First-principles data

Pb2ScKO6 (space group Amm2), at 12 GPa; PET-OMat-S (machine-learned potential); mean atomic volume: 14.2 Å3/atom